At the r2SCAN level, Cd1 Rh2 Se4 (Fd-3m, No. 227) shows an incompressibility of 91 GPa.